DFT results

crystal; theory; remark; result
elementary step SiClF2* → SiF2* + Cl* on Si-terminated MoSi2(10-11) (hexagonal phase); rev-vdW-DF2; the saddle has no imaginary mode on a rigid slab; "transition-state Si–Cl bond length for the bond being broken 2.52 angstrom; q_Bader(ads) at the TS -0.61 e; ΔE_ZPE‡ for the forward reaction -0.02 eV"
elementary step SiHCl* → SiH* + Cl* at the Co/Si-terminated (100) surface of CoSi; rev-vdW-DF2; -; "transition-state Si–Cl bond length for the bond being broken 2.70 angstrom; rigid-slab imaginary frequency at the first-order saddle point, given as a positive number 27 cm⁻¹; q_Bader(ads) at the TS -0.18 e; ΔE_ZPE‡ for the forward reaction -0.02 eV"
the reaction SiCl(CH3)2* → Si(CH3)2* + Cl* on Cu(111); rev-vdW-DF2; -; "transition-state Si–Cl bond length for the bond being broken 2.94 angstrom; rigid-slab imaginary frequency at the first-order saddle point, given as a positive number 56 cm⁻¹; q_Bader(ads) at the TS -0.19 e; ΔE_ZPE‡ for the forward reaction -0.04 eV"
SiCl2I2_ads → SiClI2_ads + Cl_ads on silicon-terminated Mo3Si(110); rev-vdW-DF2; the barrier may be too low, as DFT didn't follow the whole path; "transition-state Si–Cl bond length for the bond being broken 2.56 angstrom; rigid-slab imaginary frequency at the first-order saddle point, given as a positive number 45 cm⁻¹; q_Bader(ads) at the TS -0.79 e; ΔE_ZPE‡ for the forward reaction -0.01 eV"
the reaction SiClF* → SiF* + Cl* on Ni/Si-terminated NiSi(010) (axes b < a < c); rev-vdW-DF2; the surface itself rearranges; "transition-state Si–Cl bond length for the bond being broken 2.29 angstrom; rigid-slab imaginary frequency at the first-order saddle point, given as a positive number 49 cm⁻¹; q_Bader(ads) at the TS -0.10 e; ΔE_ZPE‡ for the forward reaction -0.02 eV"
*SiCl3OCH(CH3)2 → *SiCl2OCH(CH3)2 + *Cl on C54-TiSi2(111) (Si-terminated); rev-vdW-DF2; -; "transition-state Si–Cl bond length for the bond being broken 2.30 angstrom; rigid-slab imaginary frequency at the first-order saddle point, given as a positive number 64 cm⁻¹; q_Bader(ads) at the TS -0.38 e; ΔE_ZPE‡ for the forward reaction -0.03 eV"
the reaction SiCl3CH3* → SiCl2CH3* + Cl* on Si-terminated IrSi(011) (axes b < a < c); rev-vdW-DF2; further bonds break past the saddle; "transition-state Si–Cl bond length for the bond being broken 2.23 angstrom; rigid-slab imaginary frequency at the first-order saddle point, given as a positive number 92 cm⁻¹; q_Bader(ads) at the TS -0.30 e; ΔE_ZPE‡ for the forward reaction -0.02 eV"
surface reaction SiHCl3_ads → SiHCl2_ads + Cl_ads on single-crystal Mo(111); rev-vdW-DF2; "it probably has a faster way to split; the saddle is mainly another motion than the bond's breaking"; "transition-state Si–Cl bond length for the bond being broken 2.10 angstrom; rigid-slab imaginary frequency at the first-order saddle point, given as a positive number 192 cm⁻¹; q_Bader(ads) at the TS -0.25 e; ΔE_ZPE‡ for the forward reaction 0.02 eV"
the reaction SiClOCH(CH2N(CH3)2)(CH3)* → SiOCH(CH2N(CH3)2)(CH3)* + Cl* on Ni-terminated δ-Ni2Si(100) (axes b < a < c); rev-vdW-DF2; the barrier may be far too high, as the path may not begin at the reactant's lowest pose; "transition-state Si–Cl bond length for the bond being broken 2.84 angstrom; rigid-slab imaginary frequency at the first-order saddle point, given as a positive number 70 cm⁻¹; q_Bader(ads) at the TS 0.02 e; ΔE_ZPE‡ for the forward reaction -0.02 eV"
SiClF3_ads → SiF3_ads + Cl_ads on silicon-terminated TaSi2(10-12); rev-vdW-DF2; -; "transition-state Si–Cl bond length for the bond being broken 2.15 angstrom; rigid-slab imaginary frequency at the first-order saddle point, given as a positive number 84 cm⁻¹; q_Bader(ads) at the TS -0.25 e; ΔE_ZPE‡ for the forward reaction -0.03 eV"
SiCl2CH3(ads) → SiClCH3(ads) + Cl(ads) on the Ru(0001) surface; rev-vdW-DF2; -; "transition-state Si–Cl bond length for the bond being broken 2.40 angstrom; rigid-slab imaginary frequency at the first-order saddle point, given as a positive number 72 cm⁻¹; q_Bader(ads) at the TS -0.09 e; ΔE_ZPE‡ for the forward reaction -0.01 eV"
elementary step cyclo[C(CH3)(SiCl)CHCHCHCH]* → cyclo[C(CH3)(Si)CHCHCHCH]* + Cl* over Si-terminated PtSi(011) (lattice parameters b < a < c); rev-vdW-DF2; -; "transition-state Si–Cl bond length for the bond being broken 2.68 angstrom; rigid-slab imaginary frequency at the first-order saddle point, given as a positive number 59 cm⁻¹; q_Bader(ads) at the TS -0.78 e; ΔE_ZPE‡ for the forward reaction -0.03 eV"
the reaction SiCl3OH* → SiCl2OH* + Cl* on Si-terminated tetragonal WSi2(112); rev-vdW-DF2; -; "transition-state Si–Cl bond length for the bond being broken 2.24 angstrom; rigid-slab imaginary frequency at the first-order saddle point, given as a positive number 24 cm⁻¹; q_Bader(ads) at the TS -0.44 e; ΔE_ZPE‡ for the forward reaction -0.01 eV"
dissociation of adsorbed SiClF3 into adsorbed SiF3 and adsorbed Cl on the Ru/Si-terminated (110) surface of CsCl-type RuSi; rev-vdW-DF2; -; "transition-state Si–Cl bond length for the bond being broken 2.23 angstrom; rigid-slab imaginary frequency at the first-order saddle point, given as a positive number 113 cm⁻¹; q_Bader(ads) at the TS -0.31 e; ΔE_ZPE‡ for the forward reaction -0.03 eV"
Si2Cl6(ads) → SiCl2SiCl3(ads) + Cl(ads) on Si-terminated NiSi2(111); rev-vdW-DF2; -; "transition-state Si–Cl bond length for the bond being broken 2.16 angstrom; rigid-slab imaginary frequency at the first-order saddle point, given as a positive number 62 cm⁻¹; q_Bader(ads) at the TS -0.41 e; ΔE_ZPE‡ for the forward reaction -0.03 eV"
SiCl4_ads → SiCl3_ads + Cl_ads on silicon-terminated CoSi2(111); rev-vdW-DF2; -; "transition-state Si–Cl bond length for the bond being broken 2.25 angstrom; rigid-slab imaginary frequency at the first-order saddle point, given as a positive number 129 cm⁻¹; q_Bader(ads) at the TS -0.22 e; ΔE_ZPE‡ for the forward reaction -0.03 eV"